PBE+D3(BJ) run on AlB3N4 (Imm2), under 3 GPa finished: electron band mass = 0.52 mₑ
r2SCAN run on ordered Ga0.25Al0.75N (Cm) finished: electron band mass = 0.28 mₑ
r2SCAN+D3(BJ) run on PI3 (R-3) finished: electron band mass = 0.79 mₑ
r2SCAN run on 2H-SiC (P6_3mc) finished: electron band mass = 0.35 mₑ; vs expt.: SiC (alpha, wurtzite, P63mc): electron mass = 0.6 m_e (300 K)
RPBE run on MgCd3Hg3Te7 (R3m) finished: electron band mass = 0.04 mₑ
LAK run on K4AgAuBi2 (C2/m), (100) in-plane biaxial strain of +1% finished: electron band mass = 0.22 mₑ
LDA run on Y6ScInN8 (C2/m) finished: electron band mass = 0.26 mₑ
PBE run on Pb2TiSnO6 (Pmm2), (100) in-plane biaxial strain of -0.75% finished: electron band mass = 0.60 mₑ
PBEsol run on NaInClI (P4/mmm) finished: electron band mass = 0.18 mₑ
LDA run on matlockite-type BaFCl, under 2 GPa finished: electron band mass = 0.50 mₑ
MS2 run on TiO2 (Fd-3m), under 4.5 GPa finished: electron band mass = 0.95 mₑ; vs expt.: TiO2 (anatase, I41/amd) at ambient pressure: electron mass = 1 m_e (smallest effective mass, slightly oxygen-deficient)
rev-vdW-DF2 run on ordered W0.5Mo0.5O3 (P2_1/m), -0.8% strain applied along the [010] axis finished: electron band mass = 0.53 mₑ
PBE run on Li3PS2Se2 (Fmm2), -3% strain applied along the [001] axis finished: electron band mass = 0.62 mₑ
LDA run on Li6F5Br (P2/m) finished: electron band mass = 0.72 mₑ
r2SCAN+rVV10 run on Sc2In2AlN5 (R3m) finished: electron band mass = 0.46 mₑ
r2SCAN run on BaPbSn2O6 (P4/mmm) finished: electron band mass = 0.24 mₑ